First-principles data

RbCuZrTe2S (space group Cmcm) / r2SCAN+rVV10 / zz component of the Te electric-field-gradient tensor in its principal axis system: 7.46 ×10²¹ V/m² / asymmetry parameter of the electric field gradient at Te: 0.85 / zz component of the S electric-field-gradient tensor in its principal axis system: 3.49 ×10²¹ V/m² / asymmetry parameter of the electric field gradient at S: 0.96 / absolute value of eQV_zz/h at the sulfur nucleus: 5.85 MHz / highest zero-field quadrupole resonance frequency of the S nuclei: 3.35 MHz
cebaite Ba3Ce2C5O15F2 / r2SCAN+U / mean net atomic charge of Ba from Bader analysis: 1.70 e / mean net atomic charge of Ce from Bader analysis: 2.29 e / mean net atomic charge of C from Bader analysis: 2.35 e / mean net atomic charge of O from Bader analysis: -1.32 e / mean net atomic charge of F from Bader analysis: -0.83 e
TaBaNaSe4 (space group P21/m) / r2SCAN+rVV10 / theoretical band gap E_g: 2.1 eV
BiMnO4 (space group Cmcm) / r2SCAN+U / m*_DOS (electrons): 5.0 mₑ / N_c at 300 K: 2.8e+20 per cm³ / separation between the lowest conduction band and the next one of the same spin: 0.02 eV / hole effective mass m_h*: 0.66 mₑ / valence-band density-of-states effective mass: 1.3 mₑ / valence-band effective DOS at 300 K: 3.6e+19 per cm³